[SevenNet-0+D3(BJ) (machine-learned potential)] BiSbSeTe2 in P2_1/m, +2.4% biaxial strain in the (010) plane, other dimensions held (remark: without LO-TO splitting): highest zone-center phonon = 168 cm-1
[PBEsol] ω-molybdenum (remark: without LO-TO splitting): highest zone-center phonon = 202 cm-1